Calculated properties

With PBEsol, we obtain for Pb2TiSnO6 (I4/m) a computed VBM–CBM gap of 2.33 eV.
With BLYP, we obtain for Al3Cu2 (P-3m1) a density of states N(E) averaged over approximately EF ± 0.2 eV of 0.272 states/eV per atom.
With r²SCAN, we obtain for ordered Ta0.5Nb0.5MoAl6 (Pmmm) (uniaxial strain ε = -1.2% along [100]) a distance from molybdenum to the furthest atom in its first coordination sphere of 2.889 Å and an average lateral strain of 0.406 %.
With PBE, we obtain for ordered CaTi0.5Zr0.5O3 (P4/mmm) a C33 of 320.8 GPa and a C44 of 75.20 GPa.
Calculations on Sn3Ge2SiN8 (Pm) with PBEsol (remark: doubtful: it includes the strain energy of another functional's geometry) yield an E_form of -0.03 eV/atom.
With PBE, we obtain for a sheet of HfZrMoSe6 a total magnetic moment per atom of 0.21 μ_B/atom.
With MACE-MPA-0 (machine-learned potential), we obtain for Ge2HfSnO6 (I4/m) a lowest optical phonon frequency at Γ (imaginary shown as negative) of -244.4 cm-1.
Calculations on ordered TaW0.5Mo0.5P2 (Pmm2) (uniaxial strain ε = +0.5% along [100]) with r²SCAN yield a computed VBM–CBM gap of 0.00 eV.